Simulation summary

A neutral Sb vacancy (site 3 of 3) in InGa5As3Sb3 (Pmm2) (24-atom cell) was studied in BLYP (remark: doubtful), where its total spin magnetic moment of the cell equals 0.324 Bohr magnetons and its largest local magnetic moment (spin contribution) equals 0.029 Bohr magnetons. Within r2SCAN, substitutional Br on the Cl site (Br_Cl) in elpasolite Cs2NaTbCl6 (1-in-18 replacement) is found to have a total spin magnetic moment of the cell of 18 Bohr magnetons and a largest local magnetic moment (spin contribution) of 5.806 Bohr magnetons. Within r2SCAN+rVV10, substitutional Ni on the Fe site (Ni_Fe) in ScCoFeGe2 (I-4m2, tetragonal) (1-in-5 replacement) is found to have a DOS near E_F (about ±0.4 eV) of 0.599 states/eV per atom. Substitutional Bi on the Hg site (Bi_Hg) (next to 1 S and 3 Se) in Cd4Hg2S5Se (P3m1, trigonal) (1-in-6 replacement) was studied in LDA (remark: doubtful), where its substitution energy E_sub equals 1.18 eV. Sn2InSbSe5 (Cmc21, orthorhombic) was studied in LDA, where its effective mass of electrons equals 0.26 m0. Within PBEsol, the high-temperature barium germanate (100) surface (film 9.1 angstroms in thickness) is found to have a valence band maximum below the vacuum level of 5.49 eV. the Ba4BiI5 (100) surface (Immm, orthorhombic) (film 10.3 angstroms in thickness) was studied in HSE06, where its electron affinity (EA) equals 2.12 eV. Within r2SCAN+D3(BJ)-ATM+SOC, the SrPdP (11-20) surface (P-6m2, hexagonal) (film 10.2 angstroms in thickness) is found to have a DOS near E_F (about ±0.2 eV) of 0.556 states/eV per atom. Within LDA, the MgSc2Ni (110) surface (P4/mmm, tetragonal) (film 4.5 angstroms in thickness) (remark: doubtful: it includes the strain energy of another functional's geometry) is found to have a surface energy σ of 1.23 J/m2. Within r2SCAN+SOC, the (110) facet of K2ZrF6 (potassium hexafluorozirconate) (C2/c, monoclinic) (film 11.3 angstroms in thickness) is found to have an electron affinity (EA) of 0.94 eV. Within r2SCAN, a neutral vacant In site (Va_In) (site 4 of 6) in In6GaAlN8 (Pm, monoclinic) (supercell size: 32 atoms, reference: pure elements) is found to have a defect formation energy of 6.27 eV. Within PBEsol, the TiRuFeGe (110) surface (F-43m, cubic) (film 6.2 angstroms in thickness) (remark: doubtful) is found to have a surface energy σ of 2.48 J/m2. Within optPBE-vdW, LaZr4Se8 (R-3m, rhombohedral) is found to have a DOS near E_F (about ±0.4 eV) of 0.456 states/eV per atom. the Mg5Rh6Cu (001) surface (Immm, orthorhombic) (film 19.4 angstroms in thickness) was studied in HSE12 (remark: doubtful: it includes the strain energy of another functional's geometry), where its surface energy σ equals 1.82 J/m2. Within HSE06, the Ca3Ni2Ga3 (010) surface (C2/m, monoclinic) (film 8.2 angstroms in thickness) (remark: doubtful: it includes the strain energy of another functional's geometry) is found to have a surface energy σ of 1.09 J/m2. Neutral interstitial Sc (Sc_i) in Sc7P3 (P63mc, hexagonal) (supercell size: 40 atoms) was studied in PBEsol, where its DOS near E_F (about ±0.4 eV) equals 0.993 states/eV per atom. A neutral vacant Pd site (Va_Pd) in PbPdO2 (lead palladium oxide) (Imma, orthorhombic) (supercell size: 32 atoms) was studied in r2SCAN, where its average outward relaxation of the first-neighbor shell around the defect equals 0.273 Å and its largest displacement magnitude among host-lattice atoms equals 0.299 Å. TiZr3Pd2 (P4mm) was studied in r2SCAN, where its DOS near E_F (about ±0.4 eV) equals 0.731 states/eV per atom. Within LDA, a neutral vacant Mo site (Va_Mo) (next to 8 Ge and 2 Si) in Mo2SiGe3 (Cm, monoclinic) (supercell size: 36 atoms, reference: pure elements) (remark: doubtful: it includes the strain energy of another functional's geometry) is found to have a defect formation energy of 2.65 eV. Substitutional In on the Sn site (In_Sn) (site 1 of 4) in Sn4GeS4Se (Cm, monoclinic) (1-in-12 replacement) was studied in HSE06 (remark: doubtful: it includes the strain energy of another functional's geometry), where its substitution energy E_sub equals -0.06 eV. Within PET-OMat-S (machine-learned potential), a neutral Bi vacancy in Ba5Bi2P (P-1) (32-atom cell, from the pure elements) is found to have a defect formation energy of 2.72 eV. Within SevenNet-l3i5 (machine-learned potential), the (100) surface of Lu4Hf3O12 (P-1) (12.0 Å film) is found to have a surface energy σ of 1.33 J/m2. Within r2SCAN+rVV10, WMoS2Te2 (Pm, monoclinic) is found to have a ΔE_f of -0.57 eV/atom. Within HISS, substitutional Se on the Cl site (Se_Cl) in elpasolite cesium sodium yttrium chloride (1-in-24 replacement) is found to have a total spin magnetic moment of the cell of 1 Bohr magnetons and a largest local magnetic moment (spin contribution) of 0.720 Bohr magnetons.